Within DFT (PBE), a neutral N antisite on the Ga site (N_Ga) in ordered Sc₀.₅Ga₀.₅N (R3̄m) (28-atom cell, from the pure elements) (remark: doubtful: it includes the strain energy of another functional's geometry) is found to have a defect formation energy of 5.23 eV.
Ga₆P₅N (P31m) was studied in PET-OMat-S (machine-learned potential), where its polycrystalline shear modulus in the Voigt-Reuss-Hill approximation equals 54.21 GPa, its Young's modulus (Voigt–Reuss–Hill average) equals 133.8 GPa, its highest Γ-point phonon frequency of the simulation cell equals 506.1 cm^-1, its alloy formation enthalpy from the P3m1 parent compounds GaP and GaN equals 62.65 meV per atom, its νH equals 0.234 and its Vickers hardness HV from an empirical formula equals 8.186 GPa.